DFT results

[r²SCAN+U] Cr3NiP6Te2O24 in P1, No. 1: nearest neighbours (P–O) = 1.49 Å, nearest neighbours (Cr–O) = 1.89 Å, nearest neighbours (Ni–O) = 1.90 Å, nearest neighbours (Te–O) = 1.97 Å
[DFT (r2SCAN)] Ag2H2F5 in C2/m, No. 12: nearest neighbours (H–F) = 1.04 Å, nearest neighbours (Ag–F) = 2.15 Å
[DFT (r2SCAN)] NaPtF6 in R-3: nearest neighbours (Pt–F) = 1.90 Å, nearest neighbours (Na–F) = 2.29 Å
[r²SCAN+rVV10] Pb6As2PI3 in C2/m, No. 12: nearest neighbours (Pb–P) = 2.91 Å, nearest neighbours (Pb–As) = 2.97 Å, nearest neighbours (Pb–I) = 3.44 Å
[r²SCAN+rVV10] C2H18CdN2O12S2 in P-1, No. 2: nearest neighbours (H–O) = 0.98 Å, nearest neighbours (N–H) = 1.03 Å, nearest neighbours (H–C) = 1.09 Å, nearest neighbours (S–O) = 1.48 Å, nearest neighbours (Cd–O) = 2.28 Å
[r²SCAN+U] PuSrNa2F8 in I-4m2, No. 119: nearest neighbours (Pu–F) = 2.27 Å, nearest neighbours (Na–F) = 2.44 Å, nearest neighbours (Sr–F) = 2.46 Å
[DFT (r2SCAN)] TiCr3Cu2Se8 in R-3m, No. 166: nearest neighbours (Cu–Se) = 2.36 Å, nearest neighbours (Cr–Se) = 2.53 Å, nearest neighbours (Ti–Se) = 2.56 Å
[DFT (r2SCAN)] Ga5Ba5Sb in P-6m2, No. 187: nearest neighbours (Ga–Ga) = 2.68 Å, nearest neighbours (Ba–Ga) = 3.46 Å, nearest neighbours (Ba–Sb) = 3.46 Å